Simulation summary

PBEsol gives W5Ag [Cmmm, no. 65] a D(E) averaged from about 0.2 eV below to about 0.2 eV above EF of 0.897 states/eV per atom.
HISS predicts that the (100) surface of Au3Ag [I4/mmm] (6.1 Å film) has a D(E) averaged from about 0.2 eV below to about 0.2 eV above EF of 0.214 states/eV per atom.